LAK on r²SCAN geometries run on a-InGaZnO4, O atom (bonded to 1 In and 2 Ga; 2.91 Å from the defect) at interstitial H (charge -1; as H on metal; nearest metals Ga at 1.7 Å, Zn at 1.7 Å, Ga at 3.0 Å, In at 3.3 Å and Ga at 3.4 Å) (remark: such values missed their lab check; a learned potential made the glass; the structure isn't a minimum in HSE06; usually not the lowest form at this charge) finished: ¹⁷O quadrupole coupling constant (C_Q) = 5.25 MHz
transition-state theory on optB88-vdW//r²SCAN+rVV10 run on amorphous SiO2 with 4.1 OH/nm², reaction O-H* + Hf(OtBu)4 → O-Hf(OtBu)3* + tBuOH (Hf(OtBu)4 = tetrakis(tert-butoxo)hafnium) at a full inhibitor layer of trimethoxy(propyl)silane (bound by Si(nPr)(OMe)3 + H* → SiC5H13O2* + CH4O; 2.8 per nm²), less one molecule per cell,, surface cell area 1.45 nm², p = 10 Pa (remark: not checked against measurements; crowded by its periodic images; one patch of a glass that a learned potential made; the slab has a lower form; with estimated vibrations) finished: kB T² d ln k/dT for the reaction from the adsorbed state at 250 °C = 1.58 eV, log k (base 10, k in s⁻¹) for the surface reaction from the adsorbed state at 250 °C = -7.1